Computed values

HISS predicts that a H interstitial defect in rhombohedral perovskite AlLaO₃ (spin-polarized, total moment 1 μB at charge state 0 and 0 μB at charge state -1) (remark: one charge is never the lowest (negative U); other motions may carry the capture; one vibration describes it poorly; such barriers missed their lab check, and real ones can be far lower) has an Eb (Marcus), hole capture, q = -1 of 0.51 eV.